We ran r2SCAN on Pd₂CuAu₆ (C2/m) and found that its Pd 4d orbital occupancy per atom is 9.4, its occupied Pd 4d band centre relative to E_F is -2.16 eV, its Cu 3d orbital occupancy per atom is 9.8, its occupied Cu 3d band centre relative to E_F is -2.26 eV, its Au 5d orbital occupancy per atom is 9.7 and its occupied Au 5d band centre relative to E_F is -4.29 eV.